As2Se3 (amorphous), reaction As-Se + HF → As-F + H-Se of one molecule with one As-Se bond, TS for attack on As with 3 Se ligands, at one bond of length 2.49 Å selected for a low transition state, leaving Se attached to 2 As at 90° relative to the bond | r²SCAN+rVV10 (remark: a learned potential made the glass) | Bader charge of the attacked As 0.85 e | Bader charge of the leaving Se -0.36 e | Bader charge of the molecule's F -0.72 e | Bader charge of the transferred H 0.31 e